First-principles data

crystal; space group; system; method; remark; result
NbNiAs2; Pnma, orthorhombic; r2SCAN-relaxed structure, b < a < c; HSE06; -; mean Fermi velocity vF 4.66 ×10⁵ m/s
gas-phase reaction GeHMe3 → GeHMe2 + Me; -; -; a collision-limit estimate on ωB97M(2)//PBE0-D3(BJ); not checked against measurements; "log10 of the upper-bound first-order rate constant (s⁻¹) in the high-pressure limit at 200 °C -18.7; log10 of the upper-bound first-order rate constant (s⁻¹) in the high-pressure limit at 300 °C -12.2; log10 of the upper-bound first-order rate constant (s⁻¹) in the high-pressure limit at 400 °C -7.6"
V_O–N complex near the a-Al2O3/a-InGaZn4O7 interface; -; 0.2 angstroms inside the Al2O3 (amorphous) from interface 1; HSE06; "one site in one model; this method missed its lab check"; E(+1/-1) − EV, with EV of amorphous InGaZn4O7 1.25 eV
the aqueous cleavage of the Si-Cl bond of SiH3-Cl by water (helped by HF); -; 3 further explicit waters, etchant at 1 mol/L, associative path; LC-ωPBE-D3(BJ)/SMD//B3LYP-D4; "this method missed its lab check; the change with temperature is unreliable"; log10 of the Eyring rate constant per bond (s⁻¹) at 80 °C and 1 M etchant 6.7
rutile SnO2; P42/mnm; interstitial F, in the lowest form on its migration path; HSE06; "a rival form or path lies close; not checked against measurements"; "min eig(Pij), elastic dipole tensor, q = +1, EF − E_VBM = 0 (positive for expansion) 6.4 eV; second-largest principal value of the elastic dipole tensor Pij at q = +1 with the Fermi level at the valence band edge (positive sign for expansion) 6.6 eV; P_max(q = +1, EF = E_VBM), largest eigenvalue of the elastic dipole tensor (positive = expansion) 16.5 eV"
bulk Co; P63/mmc; etch reaction Co(s) + 2 Htfac(g) → Co(tfac)2(g) + H2(g) (tfac = trifluoroacetylacetonate); RPBE//r²SCAN+rVV10; "only r2SCAN+rVV10 has a lab check's verdict; another spin state is close in energy"; energy of the overall reaction per atom removed 0.78 eV
a-TiO2 (4.1 OH/nm²); -; "MoO2Cl2 adsorbed on a full inhibitor layer of aniline (bound by aniline + OH* → C6H6N* + H2O; 2.7 per nm²), supercell area of 1.46 nm²"; transition-state theory on rev-vdW-DF2//r²SCAN+rVV10; "not checked against measurements; one patch of a glass that a learned potential made; with estimated vibrations"; "Arrhenius E_des for intact molecular desorption at 400 °C 1.17 eV; log10(k_des/s⁻¹) for molecular desorption at 250 °C 6.2; log10(k_des/s⁻¹) for molecular desorption at 400 °C 8.7; log10(k_des/s⁻¹) for molecular desorption at 550 °C 10.3"
the intermediate in the aqueous oxidation of the Si-Si bond of SiH(OH)-SiH2 in the ring SiH(OH)(SiH2)4 (a cluster model of amorphous silicon) by HO2⁻; -; "3 further explicit waters, etchant at 1 mol/L, multistep oxidation; at this point: adduct"; ωB97M-V/SMD//B3LYP-D4; -; "Wiberg bond index of the Si–Si bond to the leaving group 0.92; intrinsic atomic orbital (IAO) charge on the Si center 0.80 e; q_IAO(leaving Si) 0.14 e"
gas-phase reaction MoCl2(NH2)3 → MoCl2(NH2)2 + NH2; -; -; ωB97M(2)//PBE0-D3(BJ); not checked against measurements; reaction enthalpy for bond cleavage at 298 K 279.2 kJ mol⁻¹
amorphous In-Ga-Zn-O (In:Ga:Zn = 1:3:2); -; "O atom (neighbours Ga at 1.95 Å (which has 4 O), Zn at 2.01 Å (4 O), Zn at 2.11 Å (4 O), In at 2.21 Å (6 O); 2.56 Å from the defect) at interstitial H (charge 0; as H on metal; nearest metals Zn at 1.6 Å, Ga at 2.5 Å, Zn at 2.8 Å, Ga at 3.0 Å and In at 3.2 Å)"; LAK on r²SCAN geometries; "a learned potential made the glass; the structure isn't a minimum in HSE06; this form is never the stable one in HSE06"; "local s spin magnetization inside the PAW sphere 0.007 electrons; l = 1 projected spin population in the atom's PAW augmentation sphere 0.132 electrons"
clean copper (111) surface; -; "reaction [C5H7O2]* + HfI4 → I* + [C5H7O2]HfI3* at a full inhibitor layer of acetylacetone (enol) (bound by Hacac → C5H7O2* + ½ H2; 2.7 per nm²), 1.48 nm² surface unit cell, gas-phase pressure of 10 Pa"; transition-state theory on optB88-vdW//r²SCAN+rVV10; "not checked against measurements; a product has no bond to the surface, and might desorb; from a constrained structure, not a true saddle; the top may be a constrained point on the way into the layer; with estimated vibrations"; log10 of the rate constant of the reverse reaction in s⁻¹ at 250 °C -14.8
α-GeTe; R3m; Co on Ge's site, with the pure elements as reservoirs; r²SCAN+rVV10 with HSE06 band edges; not checked against measurements; "defect formation energy E^f for a mid-gap Fermi level 0.38 eV; favored charge state for the Fermi level at the gap center -1 e"
CH3F adsorbed on Mo(111); -; -; rev-vdW-DF2; -; "change in zero-point energy upon adsorption 0.02 eV; q_ads (Bader) -0.05 e; adsorption-induced work function change at a coverage of one adsorbate per 1.2 nm² -0.51 eV; highest harmonic wavenumber of the adsorbate 3071 cm⁻¹"
O2* dissociation into 2 O* on the Si-terminated IrSi(011) surface (lattice parameters b < a < c); -; -; RPBE//rev-vdW-DF2; it probably has a faster way to split; "ETS − EIS, with the adsorbed reactant as initial state 0.01 eV; apparent activation energy relative to the gas-phase reactant -1.65 eV"
diamond cubic Si; Fd-3m, cubic; Au_Si defect, total spin moment of 2 μB in the +1 charge state and 1 μB in the 0 charge state; DD-r²SCAN + one-dimensional multiphonon theory with HSE06 coupling; "the spin is unsure; the carrier changes its orbital on the way; from an extrapolated curve; such values missed their lab check badly, and real capture can be far faster"; direct MPE hole capture cross section at room temperature (initial charge 0) 5.8e-15 cm²
ligand-dissociation step Ru(cyclo[C(CHCH3)CHCHCHCH])* ⟶ Ru* + cyclo[C(CHCH3)CHCHCHCH]* at the Ru(10-11) surface; -; -; RPBE//rev-vdW-DF2; -; ETS − EIS, with the adsorbed reactant as initial state 0.49 eV
gas-phase dissociation SnEt2Cl2 → SnEtCl2 + C2H5; -; -; B2GP-PLYP-D3(BJ)//ωB97X-D3(BJ); not checked against measurements; bond strength (BDE, 0 K) 2.66 eV
(100) facet of HfF4; -; reaction Hf(CF3COO)3* + F* → Hf vacancy + HfF(CF3COO)3(g) at a top Hf atom (originally bonded to 6 F), cell area 1.52 nm²; r²SCAN+rVV10; not checked against measurements; desorption energy (E_des) of the etch product 5.31 eV
gas-phase reaction [AlMe2(OH)]2 → 2 AlMe2(OH); -; -; a collision-limit estimate on ωB97M(2)//PBE0-D3(BJ); not checked against measurements; "log10 of the upper-bound first-order rate constant (s⁻¹) in the high-pressure limit at 200 °C -4.4; log10 of the upper-bound first-order rate constant (s⁻¹) in the high-pressure limit at 300 °C -0.1; log10 of the upper-bound first-order rate constant (s⁻¹) in the high-pressure limit at 400 °C 2.9"
L12 HfRh3; -; DFT-r2SCAN optimised crystal structure; r²SCAN + SOC; -; "areal ballistic conductance for transport normal to the (001) plane 0.985 ×10¹⁵ S/m²; areal ballistic conductance for transport normal to the (110) plane 0.991 ×10¹⁵ S/m²; areal ballistic conductance for transport normal to the (111) plane 1.02 ×10¹⁵ S/m²"
SiC; P63mc, hexagonal; Tl substituting for Si at the (0001) stacking fault, (4,1) in Zhdanov notation,, 4H polytype, Zhdanov stacking sequence running towards the silicon face, in the -1 charge state; r²SCAN (VASP); -; "Bader charge on Tl at the site closest to the fault plane 0.8 e; closest thallium–carbon contact at the position nearest the plane of the fault 2.160 Å; Tl off-site displacement (site nearest the fault plane) 0.00 Å; Bader charge of Tl far from the fault 0.8 e; minimum Tl–C distance far from the fault plane 2.163 Å; off-center displacement of Tl far from the fault 0.01 Å"
α-cristobalite SiO2(101) with 4.9 single silanols per nm²; -; "band of the Si-O stretch of OH bonded to Si (mixed with the motion of the slab's own bonds; the higher in wavenumber of 2 such; one mode per cell) at the reacting site after the step O-H* + MoOCl4 → O-MoOCl3* + HCl, 1.6 nm² cell"; rev-vdW-DF2; "such values missed their lab check in r2SCAN+rVV10; the product may have lower forms"; harmonic wavenumber 948 cm⁻¹
a free-standing (001) film of 6 cation layers cut from monoclinic (P21/c) Hf0.5Zr0.5O2; -; Hf and Zr in alternate planes, bare; r²SCAN+rVV10; "not checked against measurements; the k-mesh can miss a band edge"; "E_vac − E_VBM at the surface with the higher E_vac 7.32 eV; ionization potential (IP) at the face with the lower vacuum level 7.22 eV; χ (face with higher E_vac) 3.45 eV; electron affinity of the surface with the lower vacuum level 3.35 eV; theoretical band gap (counting any surface states) 3.9 eV"
Li2MgPb; Fm-3m, cubic; -; PBEsol + Boltzmann transport with electron-phonon scattering; "the same calculation in r2SCAN missed its lab check on Hall coefficients for a constant mean free path; may not be converged; the functionals disagree on the Hall coefficient's sign"; "ordinary Hall coefficient for ωcτ ≪ 1 at 295 K (RH < 0 for electrons) -0.278 ×10⁻¹⁰ m³/C; Hall mobility limited by electron-phonon scattering at T = 295 K 1.6 cm2/V·s"